r2SCAN+rVV10 gives C7H7BrSe in Pna21, no. 33 a calculated energy band gap of 3.2 eV.

DFT (r2SCAN) predicts that NiPt5 in C2/m, no. 12 has a partial DOS of Ni 3d states at EF per eV and Ni atom of 0.84 and a partial DOS of Pt 5d states at EF per eV and Pt atom of 1.03.